DFT results

Formula, Space group, System, Method, Remark, Result
Pb2ZrTiO6, R3m, Fe on Zr's site, hybrid DFT (HSE06), this charge state isn't settled, "dNN(Fe–O) at q = +2 1.70 angstrom; Fe off-site displacement, q = +2 0.25 angstrom"
rutile GeO2, "P4_2/mnm, no. 136", Fe(i), DFT (r2SCAN), this charge state isn't settled, dNN(Fe–O) at q = +4 1.80 angstrom